Au₅Gd₃O₁₂ in P1̄, no. 2 by HSE06 (remark: the magnetic order is undecided) → maximum on-site magnetic moment 6.88 μB, μ_0M_s 0.00 T, min(E_non-FM) − EFM -1 meV per magnetic atom
SnCoLa in P4/nmm, no. 129 by r2SCAN → maximum on-site magnetic moment 1.73 μB, μ_0M_s 0.00 T, abs(P(EF)) 0.00 %, min(E_non-FM) − EFM -17 meV per magnetic atom
Fe₈MnTa₆TiSb₈ in F4̄3m, no. 216 by r2SCAN → maximum on-site magnetic moment 3.65 μB, μ_0M_s 0.03 T, abs(P(EF)) 100 %, min(E_non-FM) − EFM 9 meV per magnetic atom
CaLaRu in P4/mmm by r2SCAN (remark: the magnetic order is undecided) → maximum on-site magnetic moment 0.03 μB, μ_0M_s 0.02 T, abs(P(EF)) 15 %
Co₃TaSc₂ in Cmmm, no. 65 by r2SCAN → maximum on-site magnetic moment 1.35 μB, μ_0M_s 0.28 T, abs(P(EF)) 60 %, min(E_non-FM) − EFM 69 meV per magnetic atom
Ge₄O₃F₉ in R3, no. 146 by r²SCAN+rVV10 → maximum on-site magnetic moment 0.20 μB, μ_0M_s 0.00 T, min(E_non-FM) − EFM -7.9 meV per magnetic atom
Mn₂MgCaO₄ in Pmmn, no. 59 by r2SCAN → maximum on-site magnetic moment 3.97 μB, μ_0M_s 0.00 T, min(E_non-FM) − EFM -84.6 meV per magnetic atom
LuS in P-6m2 by r2SCAN → maximum on-site magnetic moment 0.26 μB, μ_0M_s 0.24 T, abs(P(EF)) 8 %, min(E_non-FM) − EFM 5 meV per magnetic atom
Cr₃GaMn₂Se₈ in R3̄m, no. 166 by r2SCAN → maximum on-site magnetic moment 4.22 μB, μ_0M_s 0.00 T, min(E_non-FM) − EFM -3 meV per magnetic atom
Ni₅O₈ in P2/m, no. 10 by r²SCAN+U → maximum on-site magnetic moment 1.65 μB, μ_0M_s 0.00 T, min(E_non-FM) − EFM -83 meV per magnetic atom
LiO₂ in R3̄m, no. 166 by r2SCAN (remark: the magnetic order is undecided) → maximum on-site magnetic moment 0.32 μB, μ_0M_s 0.00 T, abs(P(EF)) 0.00 %, min(E_non-FM) − EFM -2 meV per magnetic atom
V₃O₃Cl₂F in I4/m, no. 87 by r²SCAN+U (remark: the magnetic order is undecided) → maximum on-site magnetic moment 1.53 μB, μ_0M_s 0.15 T, min(E_non-FM) − EFM -1 meV per magnetic atom
IrSr₂TeO₆ in C2/m, no. 12 by r2SCAN → maximum on-site magnetic moment 0.24 μB, μ_0M_s 0.06 T, abs(P(EF)) 10 %, min(E_non-FM) − EFM 11 meV per magnetic atom
Pt₂CuCaO₆ in Cmmm, no. 65 by r²SCAN+U → maximum on-site magnetic moment 0.60 μB, μ_0M_s 0.00 T, min(E_non-FM) − EFM -5 meV per magnetic atom
MnCuGd₂O₆ in P2₁/m, no. 11 by r²SCAN+U → maximum on-site magnetic moment 6.86 μB, μ_0M_s 0.00 T, min(E_non-FM) − EFM -14 meV per magnetic atom
Mn2Ga3AlO8 in R-3m by r²SCAN+U → maximum on-site magnetic moment 4.03 μB, μ_0M_s 0.00 T, min(E_non-FM) − EFM -25 meV per magnetic atom